First-principles data

formula	case	functional	remark	change in oxygen K-edge X-ray absorption onset energy from that of the same atom without the defect [eV]	change in oxygen K-edge X-ray absorption centroid energy from that of the same atom without the defect [eV]
amorphous InGaZnO4 with a low mass density of 4.75 g cm⁻³	O atom (neighbours Zn at 2.05 Å (which has 4 O), In at 2.17 Å (5 O), In at 2.19 Å (3 O), In at 2.30 Å (6 O); 2.94 Å from the defect) at an O vacancy (charge 0; the missing O was bonded to 2 In and 1 Zn; nearest metals In at 1.8 Å, Zn at 2.2 Å, In at 2.5 Å, Ga at 3.3 Å and In at 3.6 Å)	r2SCAN with a full core hole	such values missed their lab check; a learned potential made the glass; includes a lasting rearrangement of the glass	-0.28	0.00